Mo₂WTa₂Si₃ (space group C2/c, #15), Hf_Ta, 1 in every 8 substituted by r2SCAN => substitution energy -0.19 eV
Ru5Rh2Al7 (space group P2/m), Sn substituting for Al (site 3 of 4), 1 in 14 by r²SCAN+rVV10 => substitution energy 1.25 eV
SnGe₅ (space group P2₁/m, #11), Ga_Sn, 1 in every 8 substituted by PBEsol => substitution energy -0.12 eV
ordered YSc₁.₅In₀.₅N₃ (space group C2, #5), As_N (site 1 of 3), 1 in every 18 substituted by r2SCAN => substitution energy 3.70 eV
montebrasite (LiHAlPO₅), Sn_P, 1 in every 4 substituted by PET-OMat-S (machine-learned potential) => substitution energy 6.48 eV
Zn₄Cu₃Ag (space group P4/mmm, #123), Cd_Cu (site 3 of 3), 1 in every 12 substituted by r²SCAN+D3(BJ)-ATM (remark: doubtful: it includes the strain energy of another functional's geometry) => substitution energy 0.83 eV
Hf3O (space group P6322), N substituting for O, 1 in 6 by PBEsol => substitution energy 1.49 eV
ordered Cs₀.₆Li₀.₄Br (space group Cm, #8), Se_Br (3-fold site), 1 in every 15 substituted by MACE-MPA-0 (machine-learned potential) => substitution energy 2.25 eV